First-principles data

When K2SrSnTe4 [I-42m] is calculated with LDA, the calculated energy band gap is 0.73 eV.
We ran r2SCAN on BaCaBiH [P-6m2] and found that its average volume per atom is 29.6 Å^3/atom.
We ran r2SCAN on caesium tellurate [I4/mmm] and found that its average volume per atom is 18.3 Å^3/atom.
When YPtAs [P6_3mc] is calculated with HSE06, the incompressibility is 119 GPa.
When BaSrMgP2 [Cm] is calculated with PBEsol, the effective mass of electrons is 0.40 m₀.
When MgCrCl6 [R-3] is calculated with PBEsol, the average volume per atom is 20.7 Å^3/atom.
We ran vdW-DF-cx on Mo4AlPt3 [Amm2] (remark: doubtful: it includes the strain energy of another functional's geometry) and found that its formation energy from the elements is -0.30 eV atom⁻¹.
When Ga4N3As [P3m1] is calculated with GFN1-xTB (tight binding), the lowest q = 0 optical phonon frequency ν_opt (minus sign if imaginary) is 39.29 cm-1.
When Ti2CAs [P6_3/mmc] is calculated with HSE03, the density of states within about 0.2 eV of the Fermi energy is 0.558 states/eV per atom.
We ran HISS on SrMgZn [P4/nmm] and found that its average volume per atom is 29.0 Å^3/atom.
We ran HSE06 on ordered K2Si0.5Ge0.5P2 [I222] (-1% [001] uniaxial strain) and found that its calculated energy band gap is 1.85 eV.
When unstrained TiO2 (anatase, I41/amd) is measured, the refractive index is 2.524 (at 589 nm, mean of principal indices). When unstrained TiO2 (rutile, P42/mnm) is measured, the electronic permittivity is 7. We ran PBEsol on titania(B) [C2/m] (+1% [010] uniaxial strain, lateral dimensions fixed) and found that its lowest q = 0 optical phonon frequency ν_opt (minus sign if imaginary) is 109.4 cm-1, its average ε_∞ is 6.096 and its directionally averaged long-wavelength refractive index is 2.469.
When AgNO3 [R-3c] is calculated with PBEsol+U (remark: without LO-TO splitting), the highest phonon wavenumber at q = 0 (without LO–TO splitting) is 1289 cm-1.
We ran PBEsol on OsTlOCl4 [C2/m] (under biaxial strain of +1% in the (100) plane) and found that its density of states within about 0.2 eV of the Fermi energy is 0.489 states/eV per atom.
We ran LDA on Ca3S2BrCl [Cm] (remark: doubtful) and found that its directionally averaged hole effective mass (harmonic mean) is 1.077 m₀.
We ran r2SCAN on Hf3C2N [I4/mmm] and found that its theoretical density is 13.09 g/cc, its nearest-neighbor distance averaged over all atoms is 2.285 Å, its lattice parameter a is 3.247 Å, its lattice constant c is 13.79 Å and its average of the 6 shortest interatomic distances from the Hf site is 2.297 Å.